Computed values

a-InGaZnO4 model prepared by cooling at 3 K/ps, O atom (bonded to 1 In, 1 Ga and 1 Zn at 1.85 to 2.19 Å), defect-free, quenched sample 8 | LAK on r²SCAN geometries (remark: such values missed their lab check; a learned potential made the glass) | ¹⁷O quadrupole coupling C_Q (eQV_zz/h): 5.20 MHz